First-principles data

r2SCAN+rVV10 predicts that Al3P2As in P3m1 (remark: doubtful: it includes the strain energy of another functional's geometry) has a formation energy of -0.68 eV/atom. HSE gives tetragonal Ca3SbIBr2 in P4/mmm, #123 a formation energy of -1.80 eV/atom. DFT-LDA gives monoclinic TlCaI3 in P2_1/m, #11 a formation energy of -1.51 eV/atom. LAK predicts that NaK3Br4 in Cmmm has a formation energy of -2.06 eV/atom. PET-OMat-S (machine-learned potential) gives PdAuZn in Cm a formation energy of -0.37 eV/atom. TM gives Y3NiLi2Al3 in P-62m (remark: doubtful: it includes the strain energy of another functional's geometry) a formation energy of -0.31 eV/atom. PET-MAD-S 1.6 (machine-learned potential) gives trigonal KRb2I3 in P-3m1, #164 a formation energy of -1.85 eV/atom. GGA-PBEsol gives monoclinic InTl2K3O6 in C2/m, #12 a formation energy of -1.28 eV/atom. PET-OMat-S (machine-learned potential) gives tetragonal SnVZr in I4/mmm, #139 a formation energy of -0.29 eV/atom. r²SCAN predicts that trigonal Al2GaBP4 in P3m1, #156 has a formation energy of -0.41 eV/atom. optB88-vdW predicts that Sc3In3ZrSe8 in R-3m (remark: doubtful: it includes the strain energy of another functional's geometry) has a formation energy of -1.30 eV/atom. MACE-MPA-0 (machine-learned potential) predicts that NbVRu2 in P4/mmm has a formation energy of -0.19 eV/atom. SevenNet-0 (machine-learned potential) predicts that triclinic Nb5TaNa2O16 in P1, #1 has a formation energy of -2.59 eV/atom. r²SCAN predicts that ZnVF6 in R-3m has a formation energy of -2.61 eV/atom. GGA-PBEsol predicts that rhombohedral AuBa2O2I in R-3m, #166 has a formation energy of -2.00 eV/atom. DFT-LDA predicts that hexagonal AlAuNb4C2 in P-6m2, #187 (remark: doubtful: it includes the strain energy of another functional's geometry) has a formation energy of -0.52 eV/atom. AM05 predicts that orthorhombic Pt4Sc2YLaMg2 in C222, #21 (remark: doubtful: it includes the strain energy of another functional's geometry) has a formation energy of -0.87 eV/atom. r²SCAN gives Y2BiO2 in I4/mmm a formation energy of -2.96 eV/atom. HSE gives monoclinic ZrTl2Br6 in C2/m, #12 a formation energy of -1.39 eV/atom. TM gives tetragonal GaTi3N in P4/mbm, #127 (remark: doubtful: it includes the strain energy of another functional's geometry) a formation energy of -1.07 eV/atom. r²SCAN gives Cd4MgS4Se in R3m a formation energy of -0.97 eV/atom. DFT-LDA predicts that tetragonal MgSr2BN3 in P4/mmm, #123 has a formation energy of -1.25 eV/atom. r²SCAN predicts that orthorhombic Zn7Se6Te in Imm2, #44 has a formation energy of -0.80 eV/atom. r2SCAN+rVV10 gives GeBi2STe3 in R3m a formation energy of -0.25 eV/atom.